According to BLYP, the ordered Li₃As₀.₅Sb₀.₅(112̄0) surface (P6̄m2) (slab thickness = 6.7 Å) has a conduction band minimum below the vacuum level of 2.65 eV.
According to HSE06, a (010) film of K2NaGaAs2 (about 7 Å thick) has a conduction band minimum below the vacuum level of 1.13 eV.
At the sX-LDA level, the (110) surface of CdHg2Se2Te (Cmc21) (13.2 Å film) shows a conduction band minimum below the vacuum level of 4.78 eV.
According to r2SCAN, the (010) surface of Ga2PAs (P21/m) (9.8 Å film) has a conduction band minimum below the vacuum level of 4.19 eV.